DFT results

Calculations on orthorhombic CuPaS3 [Cmcm, No. 63] with DFT (r2SCAN) yield an average Bader charge of Cu of 0.58 e, an average Bader charge of Pa of 2.29 e and an average Bader charge of S of -0.96 e.
With r2SCAN+U, we obtain for rhombohedral CoO24P6Ti4 [R-3, No. 148] an electron occupation of the 3d subshell per cobalt atom of 7.1, a centre of gravity of the occupied Co 3d states with respect to the top of the valence band of -2.62 eV, an electron occupation of the 3d subshell per titanium atom of 1.9, a centre of gravity of the occupied Ti 3d states with respect to the top of the valence band of -4.03 eV, an electron occupation of the 3p subshell per phosphorus atom of 1.0 and a centre of gravity of the occupied P 3p states with respect to the top of the valence band of -5.32 eV.